DFT-r2SCAN gives Mn4ZnC2P (space group P-6m2, no. 187) an imaginary part of the interband dielectric function at 3 eV of 16 and an imaginary part of the interband dielectric function at 5 eV of 11.